Computed values

When a cubic LaZn(100)/tetragonal ZnGa2S4(100) stack is calculated with r²SCAN+rVV10 (remark: this method failed a lab check: work of separation), the work of separation (WoS) is 2.27 J m-2.